First-principles data

When Ba3La (space group P-6m2) is calculated with r²SCAN, the PDOS(E_F) of barium 5d orbitals per eV per atom of Ba is 0.97, the PDOS(E_F) of lanthanum 5d orbitals per eV per atom of La is 0.81 and the PDOS(E_F) of lanthanum 4f orbitals per eV per atom of La is 0.17.
When Ag2Rh3O8 (space group C2/m, monoclinic) is calculated with HSE, the calculated lowest direct bandgap is 0.16 eV.